First-principles data

Calculations on Fe2PtPd (space group Cmmm) (under 2 GPa pressure) with r2SCAN yield a net magnetic moment μ of 1.73 μ_B/atom.
With HSE06, we obtain for lacunar spinel Mo4AlS8 (space group F-43m) (under 4.5 GPa pressure) a net magnetic moment μ of 0.08 μ_B/atom.
With PBE, we obtain for B2 MnHg ((111) in-plane biaxial strain of -1.5%) a net magnetic moment μ of 0.00 μ_B/atom.
With PBE+U, we obtain for Li10Mn3F16 (space group R-3m) a net magnetic moment μ of 0.17 μ_B/atom.
Calculations on Cr2SbTe (space group P-6m2) with r2SCAN yield a net magnetic moment μ of 1.75 μ_B/atom.
With vdW-DF-C09, we obtain for SnMgTiTe4 (space group R3m) a net magnetic moment μ of 0.04 μ_B/atom.
With rev-vdW-DF2, we obtain for H2MnO2 (space group C2/m) (-1% uniaxial strain along [100]) a net magnetic moment μ of 0.00 μ_B/atom.
With BLYP, we obtain for CrTiHfN3 (space group I4mm) a net magnetic moment μ of 0.40 μ_B/atom.
Calculations on CdMnTe2 (space group R3m) with HSE06 (remark: not the ground state) yield a net magnetic moment μ of 1.25 μ_B/atom.
Calculations on Sr2TiMnO6 (space group P4/mmm) (+2% uniaxial strain along [100], other dimensions held) with PBEsol (remark: not the ground state) yield a net magnetic moment μ of 0.30 μ_B/atom.
Calculations on K3FeTi7O17 (space group Cm) with PBE+U yield a net magnetic moment μ of 0.18 μ_B/atom.
Calculations on NiTa2O6 (space group P42/mnm) (in the ferromagnetic phase) with r2SCAN0 yield a net magnetic moment μ of 0.22 μ_B/atom.
Calculations on TaV2MoO6 (space group R3) with PBEsol yield a net magnetic moment μ of 0.31 μ_B/atom.
With PBE, we obtain for TiLuAl2O6 (space group P4/mmm) a net magnetic moment μ of 0.10 μ_B/atom.
Calculations on NbVO4 (space group Pmn21) (+2.25% uniaxial strain along [010], other dimensions held) with PBEsol yield a net magnetic moment μ of 0.32 μ_B/atom.
With PBE+D3(BJ), we obtain for Ti3VS5Se3 (space group P3m1) a net magnetic moment μ of 0.07 μ_B/atom.
With r2SCAN, we obtain for W7Co (space group Cmmm) a net magnetic moment μ of 0.28 μ_B/atom.
Calculations on MnTiO3 (space group R3c) ((0001) in-plane biaxial strain of -0.75%) with r2SCAN yield a net magnetic moment μ of 0.00 μ_B/atom.
Calculations on CoMn (space group P-3m1) with PW91 (remark: doubtful) yield a net magnetic moment μ of 0.29 μ_B/atom.
Calculations on Mn2GeB (space group Pmn21) with LDA yield a net magnetic moment μ of 0.67 μ_B/atom.
With PBE+U, we obtain for La4AgFeO8 (space group Cmmm) a net magnetic moment μ of 0.00 μ_B/atom.
Calculations on Rb3LiV2O7 (space group C2221) with r2SCAN yield a net magnetic moment μ of 0.00 μ_B/atom.
Calculations on Li2LaV2O7 (space group I4/mmm) with r2SCAN yield a net magnetic moment μ of 0.08 μ_B/atom.
Calculations on hcp Co (space group P63/mmc) (+1% biaxial strain in the (0001) plane) with PBE yield a net magnetic moment μ of 1.59 μ_B/atom. As measured, unstrained Co (hexagonal, P63/mmc) has a saturation moment per atom of 1.71 μB (low temperature).